Simulation summary

Crystal & Symmetry & Case & Method & Remark & Result \\
\hline
ordered Ga$_{0.25}$Al$_{0.75}$P & No. 215 & point defect Sc$_{Al}$, ordered alloy, elemental reference states for all atomic chemical potentials & rev-vdW-DF2 with HSE06 band edges & not checked against measurements & formation energy with Fermi level in mid gap 0.01 eV; most stable charge with Fermi level in mid gap 0.00 e \\
Ge(111) capped by a monolayer of H, one on each topmost Ge & - & etch step (*Ge)SiH2Cl + H(g) → *Ge• + SiH3Cl(g) (H• breaking the last Si-Ge back bond, from the Si side), simulation cell with a 1.25 nm² cross-section parallel to the surface & HSE06-D3(BJ)//r2SCAN+rVV10 with a CCSD(T) cluster correction & this method missed its lab check on barriers; no saddle was found; semilocal DFT tends to lower or remove radicals' barriers & overall barrier (largest rise from any state to a later one, desorption included) 0.32 eV \\